DFT results

PET-OMAD-S (machine-learned potential) run on ordered W0.375Mo0.625 (C2), under biaxial strain of -2.4% in the (001) plane finished: strain energy E_s = 23.25 meV/atom, average in-plane normal stress (+ tensile, − compressive) = -10.17 GPa
MACE-MPA-0 (machine-learned potential) run on FeMn2Ni (P4/mmm), -2.25% strain along the [110] axis, no transverse cell relaxation finished: strain energy E_s = 5.112 meV/atom, tension-positive uniaxial stress = -6.147 GPa
SevenNet-l3i5 (machine-learned potential) run on AgAuCd2Bi2 (R3m), -1% biaxial strain in the (0001) plane finished: strain energy E_s = 0.536 meV/atom, average in-plane normal stress (+ tensile, − compressive) = -0.333 GPa
PBE run on β-copper(I) chloride, under biaxial strain of -1% in the (0001) plane finished: strain energy E_s = 0.954 meV/atom, average in-plane normal stress (+ tensile, − compressive) = -0.597 GPa
PBE run on GaO3Sc (R32), +2% (0001) biaxial strain, out-of-plane dimension fixed (remark: doubtful) finished: strain energy E_s = 11.51 meV/atom
revPBE run on AlBiO3 (R3m), under biaxial strain of -2.4% in the (0001) plane finished: strain energy E_s = 14.80 meV/atom, average in-plane normal stress (+ tensile, − compressive) = -8.644 GPa
EAM (force field) run on B2 NiAl (Pm-3m), -1% uniaxial strain along [111] finished: strain energy E_s = 0.710 meV/atom, tension-positive uniaxial stress = -1.741 GPa
non-SCC DFTB (tight binding) run on alpha-cristobalite SiO2 (P41212), +2% uniaxial strain along [110] finished: strain energy E_s = 1.068 meV/atom, tension-positive uniaxial stress = 1.276 GPa
PBEsol run on NaMgVO4 (Cmcm), +1% uniaxial strain along [001] finished: strain energy E_s = 0.454 meV/atom, tension-positive uniaxial stress = 1.383 GPa
PET-MAD-S 1.6 (machine-learned potential) run on HfZr4C2N3 (Cm), -1.6% biaxial strain in the (001) plane finished: strain energy E_s = 9.715 meV/atom, average in-plane normal stress (+ tensile, − compressive) = -8.034 GPa
GFN1-xTB (tight binding) run on ordered Sn0.5Ge0.5 (P63mc), uniaxially strained by +1.6% along [11-20] finished: strain energy E_s = 1.484 meV/atom, tension-positive uniaxial stress = 1.067 GPa
CHGNet 0.3.0 (machine-learned potential) run on MoSi6W2 (C222), uniaxially strained by +1% along [001] finished: strain energy E_s = 0.384 meV/atom, tension-positive uniaxial stress = 0.945 GPa
PET-OMAD-S (machine-learned potential) run on PdNiSi2 (P21/m), -0.5% biaxial strain in the (001) plane finished: strain energy E_s = 0.473 meV/atom, average in-plane normal stress (+ tensile, − compressive) = -1.138 GPa
PBEsol run on As6B5Ga (Pmm2), uniaxially strained by -2% along [001] finished: strain energy E_s = 3.877 meV/atom, tension-positive uniaxial stress = -3.922 GPa
PBE run on CdHg5S6 (Pm), under biaxial strain of -0.75% in the (001) plane finished: strain energy E_s = 0.824 meV/atom, average in-plane normal stress (+ tensile, − compressive) = -0.664 GPa
PBE run on Ta2AsP (Imm2), +4.5% uniaxial strain along [010] finished: strain energy E_s = 20.60 meV/atom, tension-positive uniaxial stress = 8.908 GPa
r2SCAN run on tantalum iridium telluride (TaIrTe4), atomically thin sheet, ε_biax = +0.5% in plane finished: strain energy E_s = 0.554 meV/atom, mean in-plane 2D stress (positive = tensile) = 0.479 N/m
PET-OMat-S (machine-learned potential) run on Cu2Y3 (P63/m), under biaxial strain of +3% in the (11-20) plane finished: strain energy E_s = 8.183 meV/atom, average in-plane normal stress (+ tensile, − compressive) = 1.772 GPa
GFN1-xTB (tight binding) run on ordered Bi2Te1.5S0.5Se (Pm), uniaxially strained by -2% along [001] finished: strain energy E_s = 0.983 meV/atom, tension-positive uniaxial stress = -0.569 GPa
PBEsol run on baddeleyite-type TiO2 (P21/c), +0.8% biaxial strain in the (001) plane finished: strain energy E_s = 1.378 meV/atom, average in-plane normal stress (+ tensile, − compressive) = 3.202 GPa
GFN1-xTB (tight binding) run on ordered Sn0.25Si0.75 (Fmm2), uniaxially strained by +1% along [001] finished: strain energy E_s = 0.544 meV/atom, tension-positive uniaxial stress = 0.667 GPa
PBEsol run on CdZnAsI (R3m), -3% biaxial strain in the (0001) plane finished: strain energy E_s = 19.09 meV/atom, average in-plane normal stress (+ tensile, − compressive) = -3.400 GPa
rev-vdW-DF2 run on CdSnSbBi (Pmm2), -3% biaxial strain in the (100) plane, other dimensions held (remark: doubtful) finished: strain energy E_s = 16.72 meV/atom
MACE-MPA-0 (machine-learned potential) run on CoFe (Cm), +2.4% uniaxial strain along [100], other dimensions held finished: strain energy E_s = 6.113 meV/atom, tension-positive uniaxial stress = 6.895 GPa